DFT results

tetragonal MgY<sub>2</sub>Pd<sub>3</sub>Al<sub>4</sub> (P-4m2), neutral yttrium-on-magnesium antisite, 40-atom supercell, elemental reference states
functional: hybrid DFT (HSE06)
remark: doubtful: it includes the strain energy of another functional's geometry
formation energy: 0.22 eV